ordered K0.5Li0.5BeH3 (I4/mmm) by r²SCAN => average volume per atom 11.1 A^3/atom